DFT results

DFT (r2SCAN) predicts that a (111) slab of half-Heusler MnPtSb has a surface energy of 1.11 J m⁻². DFT (r2SCAN) predicts that a (100) slab of SrBi3 (Pm-3m) has a surface energy of 0.40 J m⁻². DFT (r2SCAN) gives a (010) slab of HfVW (Imma) a surface energy of 2.76 J m⁻². DFT (r2SCAN) gives a (110) slab of Ta11Pt4 (P4_2/mnm) a surface energy of 2.86 J m⁻². r2SCAN+rVV10 predicts that the (100) surface of Y3AlO (Pm-3m) has a surface energy of 1.23 J m⁻². DFT (PBEsol) predicts that a (110) slab of Sr2Ag2Al (Fdd2) has a surface energy of 0.71 J m⁻². r2SCAN+U+rVV10 gives a (001) slab of CuV(PO4)2 (P-1) (remark: may be polar) a surface energy of 1.31 J m⁻². DFT (r2SCAN) predicts that the (010) surface of RhSb2 (P21/c) has a surface energy of 1.04 J m⁻². DFT (r2SCAN) gives a (101) slab of ZrMnIr (Imma) a surface energy of 2.21 J m⁻². r2SCAN+rVV10 gives the (010) surface of Zn3Se2S (Cmc21) a surface energy of 0.55 J m⁻². DFT (r2SCAN) gives a (116) slab of Ni2Pd (I4_1/amd) a surface energy of 1.70 J m⁻². DFT (r2SCAN) gives a (001) slab of Sr4PI5 (C2/m) a surface energy of 0.15 J m⁻². r2SCAN+rVV10 predicts that a (100) slab of rock-salt GdSb has a surface energy of 0.75 J m⁻². DFT (r2SCAN) gives a (210) slab of CaLa8Ir4 (I4/m) (remark: perhaps lowered by a distortion) a surface energy of 0.66 J m⁻². DFT (r2SCAN) predicts that a (100) slab of Ga2AlN3 (Cmc2_1) has a surface energy of 1.99 J m⁻². r2SCAN+rVV10 predicts that a (100) slab of Sc3ZrO (Cm) has a surface energy of 1.64 J m⁻².